Simulation summary

| Compound | Space group | System | Method | Result |
|---|---|---|---|---|
| CH4N2O | No. 62 | - | r2SCAN+D3(BJ) | calculated smallest valence-to-conduction band gap at the same k-point 5.814 eV |
| Mg2CuAlTe4 | I-42m | - | r2SCAN | hole effective mass (harmonic mean over directions) 0.562 m_e; Hill-averaged shear modulus G_H 18.16 GPa; Young's modulus E in the Hill approximation 48.03 GPa; elastic constant C11 59.27 GPa; elastic constant C12 36.87 GPa |
| Ti3W5 | Im-3m | - | PBEsol | compression modulus 235 GPa |
| Ni3CuAl2 | No. 156 | (11-20)-plane biaxial strain: -1.2% | HSE06 | calculated bandgap 0.00 eV |